With r2SCAN, we obtain for the (110) surface of Sc5RhAu4 [P4/mmm] (4.7 Å film) an average nearest-neighbour interatomic distance of 2.707 Å, a separation of the film's two opposite outermost atomic planes of 2.467 Å and a shortest interatomic distance d_min of 2.573 Å.
With HSE06, we obtain for the (10-10) surface of Mg3Y3PtPd2 [P-62m] (19.0 Å film) a theoretical band gap Eg of 0.0 eV.
With r²SCAN+rVV10, we obtain for iron diantimonide(010) [Pnnm] (6.4 Å thick film) (remark: doubtful: it includes the strain energy of another functional's geometry) a specific surface energy of 1.0 J/m^2.
Calculations on silicon dioxide(10-10) [R32] (4.6 Å thick film) with HSE06@PBE yield a theoretical band gap Eg of 5.7 eV. When bulk SiO2 (phase not stated) is measured, the band gap is 9.0 eV (indirect).